sphalerite-type ZnO with Sc occupying 12.5% of the cation sublattice and compensating vacancies occupying 6.25% of it, zero pressure, one Zn₃₉Sc₆O₄₈ SQS by LDA -> lattice constant a 4.484 angstrom
bare Ru(0001), loss peak (mostly the symmetric C-H stretch of CH3 bonded to C) in the infrared difference spectrum (after less before, reacting groups only, field normal to the surface, 20 cm-1 line width) of the step Et* → CH2=CH2* + H* (earlier: Et is adsorbed alone), 1.0 nm² cell by r2SCAN+rVV10 (remark: such values missed their lab check in r2SCAN+rVV10; the product may have lower forms) -> harmonic wavenumber 2993 cm^-1
amorphous In-Ga oxide (In:Ga = 2:1), In atom (bonded to 6 O; 3.45 Å from the defect) at an O vacancy (charge 0; the missing O was bonded to 3 In; nearest metals In at 1.6 Å, In at 1.9 Å, In at 2.3 Å, In at 3.3 Å and In at 3.5 Å) by HSE06 on r2SCAN geometries (remark: such values missed their lab check, which had only other elements; a learned potential made the glass) -> QCC C_Q for In-115 212 MHz
free sheet of graphene, one impact of a neutral 50 eV Ar atom, incident along the normal, on a line that passes 0.76 Å from C at the top and 0.86 Å from C at the top, slab at 0 K, depths below the host's highest atom, negative above it by r2SCAN molecular dynamics (remark: one trajectory, not a mean) -> total kinetic energy of the slab atoms after 0.8 fs 0.00 eV, total kinetic energy of the slab atoms after 5 fs 0.00 eV, total kinetic energy of the slab atoms after 9.2 fs 0.05 eV, total kinetic energy of the slab atoms after 13.7 fs 1.17 eV, total kinetic energy of the slab atoms after 18 fs 6.63 eV, total kinetic energy of the slab atoms after 19.3 fs 9.37 eV
OH-terminated α-cristobalite SiO₂(101) with 4.9 single Si-OH groups per nm², band of the N-C stretch of CH3 bonded to N (one mode per cell) at the reacting site after the step O-HfCl3* + MeNH2 → O-HfCl2(NHMe)* + HCl (earlier: HfCl4 binds at O-H and loses Cl as HCl), cell area 1.6 nm² by PBEsol (remark: not checked against measurements; another conformer than in r2SCAN+rVV10; the product may have lower forms) -> IR intensity per cell with the field normal to the surface 10 km/mol
Hf1 O4 Zr1 (Pc), Pt substituting for Hf, polar orthorhombic phase, Hf and Zr in alternate (001) planes, charge +1, spin 1/2, about C1 symmetry, nucleus: O with 2 Hf at 2.01 to 2.18 Å and 1 Zr at 2.16 Å, 2.76 Å from the atom with the most spin by r2SCAN on HSE06 geometries -> quadrupolar coupling constant χ of oxygen-17 1.42 MHz, spin-up minus spin-down electron count in the atom's Voronoi cell 0.017 electrons
a Ge vacancy near the interface of SiO2 on Si0.75Ge0.25(110) strained to Si, 4.6 Å into the Si0.75Ge0.25 from interface 2, at a site bonded to 4 Si by HSE06 (remark: one site in one model; the carrier is trapped on other atoms nearby; its rebonding leaves an atom further out short of a bond; this method missed its lab check) -> one third of the trace of the 29Si hyperfine tensor A, atom with the most spin, charge state -1 -294.4 MHz
hydroxylated bixbyite In2O3(111), with 3.4 bridging OH per nm², C atom (in CH4InO; bonded to 3 H and In) of the adsorbed product of the step O-InMe2* + H2O → O-InMe(OH)* + CH4 (earlier: InMe3 binds at O-H and loses Me as CH4), coverage 0.56 per nm² by r2SCAN ΔSCF on r2SCAN+rVV10 geometries (remark: not checked against measurements; the product may have lower forms) -> C 1s binding energy shift with respect to C bound to 3 H and one In in gaseous trimethylindium -0.63 eV, ΔEIS(C 1s) relative to C bonded to 3 H and In in gaseous InMe3 0.29 eV, screening contribution to the C 1s binding-energy shift relative to C bonded to 3 H and In in trimethylindium vapour -0.92 eV
Ga-Zn-O in the amorphous phase (Ga:Zn at. ratio 1:5), Zn atom (bonded to 4 O; to 5 O without the defect; 3.17 Å from the defect) at an O vacancy holding two H (charge +2; as one H on metal and a hydroxyl; the missing O was bonded to 1 Ga and 3 Zn; nearest metals Ga at 1.7 Å, Zn at 2.1 Å, Zn at 2.1 Å, Zn at 2.3 Å and Zn at 3.4 Å) by r2SCAN (remark: not checked against measurements; a learned potential made the glass; without the cell's charged background, about 0.2 eV higher per unit of positive charge; with the core hole its sign may differ) -> Zn 1s binding energy shift in the initial-state approximation, relative to the Zn mean in the pristine film -0.10 eV, change in the atom's initial-state Zn 1s binding energy on introducing the defect -0.04 eV
reaction Hf(CH3O)(MeCp)(CH3)* → Hf(CH3O)(CH3)* + (MeCp)* on Si-terminated HfSi(210) (axes b < c < a) by optB88-vdW//rev-vdW-DF2 (remark: the same calculation in rev-vdW-DF2 missed its lab check; the barrier may be too low, as DFT didn't follow the whole path; a much lower path may exist) -> activation energy from the adsorbed reactant 1.83 eV
AgScP₂Se₆ monolayer with the CuInP₂S₆ prototype structure, relaxed from a polar start, dipole up by r2SCAN+rVV10 (remark: it has no polar well) -> a 6.462 angstrom
acetic acid adsorbed on Ge(110), with one H on each top Ge atom, coverage 0.74 per nm², intact by rev-vdW-DF2//r2SCAN+rVV10 (remark: not checked against measurements) -> adsorption energy, negative when adsorption is favourable -0.23 eV
BSG (Si₃₀B₈O₇₂, B:Si = 4:15), one N2 molecule, min.-energy site, 1 cell, d(center–nearest atom) = 3.21 Å in pristine glass, min. contact d(N···B) = 3.11 Å by r2SCAN on r2SCAN+rVV10 geometries (remark: not checked against measurements; the glass is a bond-switching model) -> solution energy (relative to the free gas, negative if bound) -0.10 eV
Si₂H₆* → 2 SiH₃* reaction on silicon-terminated tetragonal MoSi₂(112) precovered with 16.9 fluorine atoms per nm², surface cell area 1.24 nm² by RPBE//rev-vdW-DF2 (remark: the surface itself rearranges; the layer rearranges into a higher form than its reference, and a lower one may exist; the layer has a lower arrangement that the search missed; may include a further rebuilding of the surface; only an estimate, as no saddle converged) -> transition-state energy relative to the separately adsorbed products 2.17 eV
CuAl2 (I4/mcm), cleavage on the (101) plane, C16 structure, cut between atomic planes 1.20 Å apart, with Al outermost on both sides by r2SCAN+rVV10 on r2SCAN geometries (remark: not checked against measurements) -> relaxed cleavage energy (sum over both faces, 1×1 cell) 2.83 J m⁻², unrelaxed work of separation (both surfaces combined) 2.95 J m⁻², σ_max of the rigid traction–separation curve (estimated at the r²SCAN peak position) 17.6 GPa
amorphous mixed oxide of indium, gallium and zinc in the atomic proportions 3:1:1, In atom (bonded to 6 O; 3.86 Å from the defect) at an O vacancy holding one H (charge +1; as H on metal; the missing O was bonded to 1 In and 2 Ga; nearest metals Ga at 1.9 Å, Ga at 2.2 Å, In at 2.8 Å, In at 3.4 Å and In at 3.5 Å) by LAK on r2SCAN geometries (remark: such values missed their lab check, which had only other elements; a learned potential made the glass) -> QCC C_Q for In-115 -191 MHz
N_O near the a-Al₂O₃/a-InGaZnO₄ interface, layer: amorphous Al₂O₃, distance from interface 2: 0.4 Å, bonded atoms: 2 Al + 2 In by HISS (remark: one site in one model; includes a wider rearrangement of the stack; not converged with the cell's size; the same calculation in HSE06 missed its lab check) -> U_eff = E(q+1) + E(q−1) − 2E(q) at q = +2 0.97 eV
Hf1 O2 (Pca2₁), Sr–C defect pair (Sr_Hf–C_O), charge -1, at a 3-fold site of O, C1 symmetry, local vibrational mode: the highest of 2, mainly a stretch of O-C by HSE06 at r2SCAN's lattice (remark: its lab check passed, but had no case like this) -> harmonic wavenumber 941 cm^-1
hydrogen interstitial (H_i) in the vicinity of the monolayer MoS₂/a-HfO₂ interface, 0.4 Å into the monolayer MoS2 from interface 2, bonded to 1 O at charge +1, bonded to 1 Hf at charge -1, Fermi level at the VBM of monolayer MoS2, against H2 molecules by r2SCAN+rVV10 (remark: one site in one model; not checked against measurements) -> formation energy, charge state +1 -2.28 eV, formation energy, charge state 0 1.47 eV, formation energy, charge state -1 2.75 eV
SnSiSeTe monolayer of the SnS structure type whose top side carries Si and Te and whose bottom side carries Sn and Se, paraelectric reference structure, own optimized lattice constants by r2SCAN (remark: not checked against measurements; the gap closes away from the polar form, so it's sensitive to the k-mesh) -> energy relative to the polar phase 90.24 meV per 4-atom cell
Al_Hf near the a-HfO₂/a-InGaZn₄O₇ interface, 1.0 Å deep in the a-HfO₂ layer measured from interface 1, bonded to 5 O by TASK (remark: one site in one model; the glass itself may hold the carrier; involves a charge at which the stack's own anions bond to each other; not converged with the cell's size; the same calculation in HSE06 missed its lab check) -> (+1/-1) charge transition level above the VBM of amorphous InGaZn₄O₇ 0.26 eV
zincblende GaP (F4̄3m), Si–Cd defect pair (Si_Ga–Cd_Ga), charge-state-specific ground-state geometry by HSE06 (remark: not checked against measurements) -> algebraically smallest eigenvalue of Pij, the elastic dipole tensor, in the 0 charge state (positive if the crystal expands) 2.1 eV, intermediate principal elastic dipole component, charge 0 (sign convention: positive = expansive) 2.6 eV, highest principal component of the elastic dipole tensor, P_max (charge state 0, positive for expansion of the host) 2.8 eV
clean CoSi₂(111) with the surface stacking sequence Si/Co/Si, B atom (bonded to 3 H, and to Si and Co of the surface) of intact adsorbed BH3, at a coverage of 0.91/nm² by r2SCAN on r2SCAN+rVV10 geometries -> Q_Bader of B (ground state) 1.09 e, QTAIM charge of B in the presence of the core hole, including the hole's charge -0.68 e, extra electrons in the adsorbate's Bader volumes with the core hole relative to the ground state (overestimate of charge transfer) 1.12
Be-doped Si (Fd-3m, 7.7×10²⁰ cm⁻³, 1.56 at.% substitutional Be), periodic dopants in charge state q = 0, undoped lattice parameters from r2SCAN, w/o SOC by LAK on r2SCAN geometries (remark: the same calculation in HSE06 missed its lab check; the mass is rough, as the band is strongly mixed) -> m*_opt (holes) 0.430 m_e, plasma energy Ep without background dielectric screening 2.23 eV